First-principles data

Crystal & Symmetry & Method & Remark & Total magnetic moment per atom [μB/atom] \\
\hline
orthorhombic IrAs & No. 62 & r2SCAN meta-GGA & - & 0.00 \\
LiN & Pmmm & r2SCAN meta-GGA & - & 0.00 \\
cubic GaRhReV & No. 216 & r2SCAN meta-GGA & - & 0.00 \\
rhombohedral NiPrO3 & - & r2SCAN meta-GGA & 4f moments left out & 0.20 \\
tetragonal PdNaGe & No. 129 & r2SCAN meta-GGA & - & 0.00 \\
orthorhombic PtCaBa & No. 62 & DFT-LDA & - & 0.00 \\
PrRe2B2 & Fddd & r2SCAN meta-GGA & 4f moments left out & 0.00 \\
orthorhombic InAgGeSe4 & No. 62 & r2SCAN meta-GGA & - & 0.00 \\
π-SmBO3 & C2/c & r2SCAN meta-GGA & 4f moments left out & 0.00 \\
Th3IrAl5 & P-62m & r2SCAN meta-GGA & - & 0.00 \\
rhombohedral Mg4Na3RbF12 & No. 146 & r2SCAN meta-GGA & - & 0.00 \\
RbCaTaO4 & R-3 & r2SCAN meta-GGA & - & 0.00 \\